Crystal  Space group  Functional  K0 [GPa]
monoclinic ordered HfGe0.25Si0.75  P21/m, #11  r2SCAN  154
tetragonal YPt2Zn4  P42/mnm, #136  r2SCAN  122
tetragonal Ba2CuSi2O7  P-421m, #113  r²SCAN+U  93
trigonal Ce2O2(CN2)  P-3m1, #164  r2SCAN  108
monoclinic LaY3S6  P21/m, #11  r²SCAN+rVV10  77
LaMoN3  C2/c  r2SCAN  92
Ba2Cu2O5  Pna21  r²SCAN+U  43
Zr3Se  P42/n  r²SCAN+D4  123